DFT results

When an O atom (neighbours Ga at 1.87 Å (which has 4 O), Zn at 1.89 Å (3 O), Zn at 2.06 Å (4 O), Zn at 2.12 Å (4 O); 3.26 Å from the defect) at an O vacancy (charge +2; the missing O was bonded to 2 Ga and 2 Zn; nearest metals Zn at 1.8 Å, Zn at 2.5 Å, Ga at 2.5 Å, Ga at 2.6 Å and Zn at 3.5 Å) in low-density amorphous InGaZnO4 (5.24 g/cm³) is calculated with r²SCAN ΔSCF (remark: not checked against measurements; a learned potential made the glass; includes a lasting rearrangement of the glass; without the cell's charged background, about 0.2 eV higher per unit of positive charge), the oxygen 1s core-level binding energy minus its mean value in the film without defects is 0.08 eV.
We ran LAK ΔSCF on r²SCAN geometries on an O atom (neighbours Ga at 1.85 Å (which has 4 O), Ga at 1.88 Å (4 O), In at 2.12 Å (5 O); 3.12 Å from the defect) at an O vacancy (charge +2; the missing O was bonded to 1 In and 2 Ga; nearest metals Ga at 2.2 Å, In at 2.6 Å, Ga at 3.0 Å, Zn at 3.4 Å and In at 3.5 Å) in amorphous In-Ga-Zn oxide (In:Ga:Zn = 1:3:2) (remark: not checked against measurements; a learned potential made the glass; includes a lasting rearrangement of the glass; without the cell's charged background, about 0.2 eV higher per unit of positive charge) and found that its oxygen 1s core-level binding energy minus its mean value in the film without defects is 0.32 eV.
We ran HSE06 ΔSCF on r²SCAN geometries on a platinum interstitial (Pt_i) in quartz (O2Si) (P3221, #154) (charge +2, atom: O with 2 Si at 1.69 Å and 1 Pt at 2.00 Å, 2.0 Å from the defect) (remark: such values missed their lab check) and found that its O 1s XPS chemical shift relative to the defect-free host is 3.52 eV.
When an O atom (neighbours Ga at 1.87 Å (which has 4 O), Ga at 1.90 Å (4 O), Ga at 1.92 Å (4 O); 2.81 Å from the defect) at an O vacancy (charge 0; the missing O was bonded to 3 Ga; nearest metals Ga at 1.5 Å, Ga at 1.6 Å, Ga at 2.2 Å, Ga at 3.4 Å and Ga at 3.5 Å) in amorphous form of Ga2O3 is calculated with LAK ΔSCF on r²SCAN geometries (remark: not checked against measurements; a learned potential made the glass), the oxygen 1s core-level binding energy minus its mean value in the film without defects is 0.75 eV.
We ran PBEsol ΔSCF on HSE06 geometries on an O atom (bonded to 2 Si at 1.62 to 1.64 Å with an angle of 138°; 2.7 Å from the defect's centre; 0.5 Å into the Si from the interface) at interstitial H (charge +1; 2.5 Å into the Si from the interface) in a stack of model structure 2 for the SiO2-on-Si(001) system (remark: atoms' shifts narrowly missed their lab check; one small model of the interface; includes this model's interface dipole) and found that its ΔBE(O 1s) vs. the interior mean of defect-free amorphous SiO2 is -0.71 eV, its O 1s core-level shift in the initial-state approximation, relative to the average for atoms inside the amorphous SiO2 in the absence of the defect is 0.67 eV and its core-hole relaxation contribution to the O 1s chemical shift vs. the defect-free a-SiO2 interior average is -1.38 eV.
We ran r²SCAN ΔSCF on the oxygen vacancy (V_O) in alpha-Al2O3 (charge -2, atom: O with 3 Al at 1.74 to 1.83 Å, 2.9 Å from the defect) (remark: such values missed their lab check) and found that its O 1s XPS chemical shift relative to the defect-free host is -2.20 eV, its O 1s initial-state CLS vs. defect-free bulk is -1.98 eV and its final-state contribution to the O 1s core-level shift relative to the perfect crystal is -0.22 eV.
We ran PBEsol ΔSCF on HSE06 geometries on an O atom (bonded to 2 Si at 1.60 to 1.61 Å with an angle of 141°; 2.6 Å into the amorphous SiO2 from the SiO2/HfO2 interface nearest the channel's lower face) in a stack of HfO2-on-SiO2 dielectric stack on the (110) surface of silicon (remark: atoms' shifts narrowly missed their lab check; one small model of the interface) and found that its ΔBE(O 1s) vs. the interior mean of the a-SiO2 on the channel's top surface is -0.26 eV, its O 1s initial-state shift with respect to the average binding energy in the interior of the amorphous SiO2 on top of the channel is -0.37 eV and its screening contribution to the O 1s binding-energy shift, referenced to the average inside the amorphous SiO2 on top of the channel is 0.11 eV.
We ran RPBE ΔSCF on r²SCAN+rVV10 geometries on an O atom (bonded to C, and to 3 Co of the surface) of intact adsorbed MeCHO on bare Co(0001) (coverage 1.19 per nm²) (remark: not checked against measurements) and found that its core-level O 1s binding-energy shift (relative to O bonded to C in gaseous MeCHO, after adding the adsorbate-free surface's work function) is -2.21 eV.